DFT results

When Ag2Ba3O5 (No. 71) is calculated with r2SCAN, the heat of formation is -1.87 eV/atom.
We ran r2SCAN+rVV10 on CuInAs2S6 (P31c) and found that its D_calc is 3.89 g cm⁻³, its decomposition energy (negative if stable) is 99 meV per atom and its cohesive energy is 3.39 eV/atom.